| Formula | Space group | System | Theory | Remark | Result |
|---|---|---|---|---|---|
| Ti-Co compound TiCo | Cmcm | - | HSE12 | - | electronic density of states near the Fermi level (within about 0.2 eV) 0.160 states/eV per atom |
| La-Pt-Al compound La2PtAl | R3m | (11-20) surface, t_film = 6.8 Å | PBEsol | - | electronic density of states near the Fermi level (within about 0.2 eV) 1.076 states/eV per atom |
| Sc-Pt-Ag-Zn compound Sc4Pt2AgZn | R-3m | - | HISS | - | electronic density of states near the Fermi level (within about 0.2 eV) 0.430 states/eV per atom |
| Ba-Pd-Ag-Zn compound BaPdAgZn | - | (11-20) slab, t ≈ 9 Å, outermost Ag atoms replaced with Cu | PBEsol | - | electronic density of states near the Fermi level (within about 0.2 eV) 0.391 states/eV per atom |
| Ti4SnC2P(11-20) | P-6m2 | t_film = 7.9 Å | LDA | - | electronic density of states near the Fermi level (within about 0.2 eV) 0.481 states/eV per atom |
| titanium rhodium silicide TiRh2Si | I4/mmm | (100) surface, t_film = 5.9 Å | r²SCAN+SOC | - | electronic density of states near the Fermi level (within about 0.2 eV) 0.567 states/eV per atom |
| BaAu3Ge | I4mm | (100) surface, 11.9 Å film | v2-sregTM | - | electronic density of states near the Fermi level (within about 0.2 eV) 0.422 states/eV per atom |
| Mg-Pt compound MgPt8 | I4/mmm | (110) surface, t_film = 17.6 Å | r²SCAN | - | electronic density of states near the Fermi level (within about 0.2 eV) 0.990 states/eV per atom |
| Mg-In-Ga compound Mg7In2Ga2 | C2/m | (100) surface, t_film = 10.3 Å | r²SCAN | doubtful | electronic density of states near the Fermi level (within about 0.2 eV) 0.407 states/eV per atom |
| Mg-Ti-Rh compound Mg3TiRh4 | R-3m | - | mBEEF | - | electronic density of states near the Fermi level (within about 0.2 eV) 0.395 states/eV per atom |
| Ba2AuO4 | I4/mmm | (001) surface, 12.9 Å film | optPBE-vdW | - | electronic density of states near the Fermi level (within about 0.2 eV) 0.135 states/eV per atom |
| V-Cr-Ni compound V5Cr4Ni | P4/mmm | (101) surface, t_film = 11.3 Å | HSE06 | - | electronic density of states near the Fermi level (within about 0.2 eV) 0.632 states/eV per atom |
| In3Al2N4As | R3m | - | HSE06 | - | electronic density of states near the Fermi level (within about 0.2 eV) 0.050 states/eV per atom |
| Fe-Zn compound FeZn | P4/mmm | (110) surface, t_film = 5.4 Å | r²SCAN+rVV10 | - | electronic density of states near the Fermi level (within about 0.2 eV) 0.784 states/eV per atom; near-EF spin polarization -53.15 %; highest spin moment of any atom 2.913 Bohr magnetons |
| CoNi3Cu2 | Pmn21 | (100) surface, 4.9 Å film | r²SCAN | - | electronic density of states near the Fermi level (within about 0.2 eV) 0.789 states/eV per atom; near-EF spin polarization -63.21 %; highest spin moment of any atom 2.139 Bohr magnetons |
| niobium rhodium arsenide NbRhAs2 | Pnma | (001) surface, t_film = 12.7 Å | r²SCAN | - | electronic density of states near the Fermi level (within about 0.2 eV) 0.586 states/eV per atom |
| Ti-Ta-W-Al compound TiTaWAl | F-43m | (110) surface, t_film = 9.0 Å | r²SCAN | - | electronic density of states near the Fermi level (within about 0.2 eV) 0.537 states/eV per atom |
| rubidium manganese copper telluride Rb2MnCu2Te4 | C2/m | (110) surface, t_film = 7.6 Å | PBEsol | - | electronic density of states near the Fermi level (within about 0.2 eV) 0.251 states/eV per atom; near-EF spin polarization 65.97 %; highest spin moment of any atom 3.167 Bohr magnetons |
| Sr3BiS4 | I4/mmm | (100) surface, 6.0 Å film | HSE06 | - | electronic density of states near the Fermi level (within about 0.2 eV) 0.277 states/eV per atom |
| Nb-Mo-Pd compound NbMoPd4 | Pmmm | (110) surface, t_film = 6.8 Å | PBEsol | - | electronic density of states near the Fermi level (within about 0.2 eV) 0.830 states/eV per atom |
| In2CrTeO8(010) | Cmmm | t_film = 6.9 Å | PBEsol | - | electronic density of states near the Fermi level (within about 0.2 eV) 0.287 states/eV per atom; near-EF spin polarization 91.29 %; highest spin moment of any atom 1.666 Bohr magnetons |
| Ta-W compound Ta3W5 | P4/mmm | (110) surface, t_film = 9.0 Å | r²SCAN | doubtful | electronic density of states near the Fermi level (within about 0.2 eV) 0.650 states/eV per atom |
| zirconium vanadium telluride ZrV2Te6 | C2/m | free-standing 2D crystal, 1 ML | r²SCAN+D3(BJ) | doubtful: the cells may differ in a second way, such as a distortion that only some of them made, so their differences needn't come from the stated change | electronic density of states near the Fermi level (within about 0.2 eV) 0.464 states/eV per atom; near-EF spin polarization 56.64 %; highest spin moment of any atom 1.782 Bohr magnetons |
| Mg-Ag-In compound Mg2Ag3In | P-3m1 | - | HSE06 | - | electronic density of states near the Fermi level (within about 0.2 eV) 0.207 states/eV per atom |
| calcium nickel germanide CaNi4Ge6 | I-42m | (001) surface, t_film = 4.4 Å | PBEsol | doubtful | electronic density of states near the Fermi level (within about 0.2 eV) 0.551 states/eV per atom |
| molybdenum chromium ruthenium nitride Mo2CrRuN4 | P3m1 | (11-20) surface, t_film = 5.6 Å | r²SCAN | - | electronic density of states near the Fermi level (within about 0.2 eV) 0.554 states/eV per atom |
| Co-Ni-Ga compound Co2NiGa3 | P4/mmm | (110) surface, t_film = 5.9 Å | HSE06 | - | electronic density of states near the Fermi level (within about 0.2 eV) 0.342 states/eV per atom |
| Sc-Zn compound Sc2Zn | Pnma | (100) surface, t_film = 12.3 Å | PBEsol | - | electronic density of states near the Fermi level (within about 0.2 eV) 0.954 states/eV per atom |
| scandium indium selenide Sc3In2Se6 | C2/m | (010) surface, t_film = 17.3 Å | LDA | - | electronic density of states near the Fermi level (within about 0.2 eV) 0.330 states/eV per atom |
| niobium manganese arsenide NbMnAs | P-62m | - | r²SCAN | not the ground state | electronic density of states near the Fermi level (within about 0.2 eV) 0.765 states/eV per atom; near-EF spin polarization -23.21 %; highest spin moment of any atom 3.479 Bohr magnetons |
| Rh-Al compound Rh3Al4 | R-3m | (0001) surface, t_film = 13.4 Å | vdW-DF3-opt1 | - | electronic density of states near the Fermi level (within about 0.2 eV) 0.471 states/eV per atom |
| hafnium zirconium niobium nitride Hf2Zr2NbN5 | I4mm | (110) surface, t_film = 4.5 Å | r²SCAN | - | electronic density of states near the Fermi level (within about 0.2 eV) 0.449 states/eV per atom |